Simulation summary

According to r2SCAN+D3(BJ), C4H6I2N2Zn (Cmcm) (at 1 GPa) has a lowest optical phonon frequency at Γ (imaginary shown as negative) of -195.1 1/cm.
At the rVV10 level, C14H12O8S4 (P-1) (+2% biaxial strain in the (001) plane, other dimensions held) shows a hole conductivity effective mass (directional harmonic mean) of 2.308 m₀.
At the DFT-PBEsol level, rhombohedral TiNi2Si3 (R3m, No. 160) shows a DOS within ~0.2 eV of E_F of 0.302 states/eV per atom.
According to DFT (LDA), Ca2NCl (R-3m) (+3% shear strain between [1-100] and [11-20]) (remark: doubtful) has a hole conductivity effective mass (directional harmonic mean) of 1.937 m₀.
At the DFT-PBEsol level, tetragonal Pt5CuAl4 (P4/mmm, No. 123) shows a DOS within ~0.2 eV of E_F of 0.250 states/eV per atom.
At the B1WC level, monoclinic La4SiGeBr4 (P2/m, No. 10) (+1.2% [100]/[010] shear strain) shows a theoretical minimum direct band gap of 0.949 eV.
At the DFT-r2SCAN level, tetragonal MgHfPtZn (P42/mmc, No. 131) (biaxially strained by +3.6% in the (001) plane, cell otherwise fixed) shows a DOS within ~0.2 eV of E_F of 0.451 states/eV per atom, a strain energy of 35.54 meV/atom and a mean biaxial stress (tension positive) of 8.496 GPa.
According to DFT-PBEsol, tetragonal Rh3Ag2In (P4/mmm, No. 123) has a total magnetic moment per atom of 0.19 μ_B/atom.
According to OFR2, rhombohedral YRu12B6 (R-3m, No. 166) has a DOS within ~0.4 eV of E_F of 0.725 states/eV per atom.
According to DFT-r2SCAN, AuSi4P2 (C2/m) has an avg. 1NN shell distance (Si site) of 2.468 Å.
At the TM level, wolframite-type magnesium wolframate (-1.5% uniaxial deformation along [010]) shows an effective mass of electrons of 2.21 m₀.
According to HISS, cubic PbHg3S4 (P-43m, No. 215) has a theoretical minimum direct band gap of 2.295 eV and a hole conductivity effective mass (directional harmonic mean) of 1.259 m₀.
At the DFT-HSE06 level, triclinic Sr10N4SeS3 (P1, No. 1) (-1% equibiaxial strain in (010)) shows an effective mass of electrons of 0.30 m₀.
Experimentally, unstrained Al2SiO5 (kyanite, P-1) has a band gap of 9.4 eV (300 K, normal-incidence specular reflectance). At the PBE0@PBE level, kyanite (Al2SiO5) (P-1) (-0.8% uniaxial strain along [100]) shows a theoretical minimum direct band gap of 8.647 eV.
At the PET-OMAD-S (machine-learned potential) level, tetragonal Hf5Te4 (I4/m, No. 87) shows an atomic volume of 23.4 Å^3/atom.
According to MACE-MPA-0 (machine-learned potential), monoclinic ThZrTiO6 (Cm, No. 8) (-1.6% uniaxial deformation along [100]) has a strain energy of 1.620 meV/atom and a uniaxial stress (tension positive) of -2.217 GPa.